Calculated properties

[LDA] tantalum tungsten molybdenum sulfide (TaWMo3S10) (space group Cm), atomically thin sheet, layer count 1: work function φ = 6.08 eV
[HSE] intermetallic LaAu4 (space group I4/mmm): mean density of states in a window of roughly ±0.2 eV centred on EF = 0.298 states/eV per atom